r2SCAN+rVV10 gives the band of the symmetric Mo-C stretch of CH2 bonded to C and three Mo (mixed with the skeletal bend at Mo bonded to C and 10 Mo; one mode per cell) at the reacting site after the step Et* → CH2=CH2* + H* (earlier: Et is adsorbed alone) on bare Mo(110) (1.1 nm² cell) (remark: the product may have lower forms) a mean length of the stretching bonds of 2.394 Å, a Cartesian force constant between the bond's two atoms (along the bond) of 2.7 eV/Å² and a share of the named motion in the band of 41 %. r2SCAN+rVV10 gives the reaction Sn* + 4 F* + 2 HI(g) → Sn vacancy + SnF2I2(g) + 2 HF(g) at a top Sn atom (originally bonded to 5 O and 1 F) on fluorinated rutile SnO2(110), with 9.3 F per nm² (1.29 nm² cell) (remark: this method missed its lab check on which materials etch; sensitive to the slab's thickness) an overall reaction energy per atom removed of 4.57 eV. r2SCAN predicts that an O atom (neighbours Zn at 2.04 Å (which has 4 O), In at 2.17 Å (5 O), In at 2.18 Å (5 O), In at 2.50 Å (5 O); 2.21 Å from the defect) at an O vacancy (charge +2; the missing O was bonded to 3 In and 1 Zn; nearest metals Zn at 2.1 Å, In at 2.4 Å, In at 2.5 Å, In at 3.0 Å and Zn at 3.7 Å) in a-In-Zn-O (cation ratio In:Zn = 2:1) (remark: such values missed their lab check; a learned potential made the glass; includes a lasting rearrangement of the glass) has a quadrupole coupling C_Q of ¹⁷O of 1.72 MHz and a field-gradient asymmetry η of 0.40. LDA gives polar orthorhombic (Pca21) HfO2 with Gd on 6.25% of the cation sites and compensating vacancies on 1.56% of the O sites (Hf30Gd2O63 SQS (one configuration), (111) film strained biaxially by -1%, collective polarization reversal with role reversal of polar and spacer layers) (remark: the same calculation in r2SCAN+rVV10 missed its lab check; real films switch at far lower fields) an intrinsic coercive field from the path's steepest slope (forward) of 13.2 MV/cm and an intrinsic coercive field from the path's steepest slope (backward) of 9.8 MV/cm.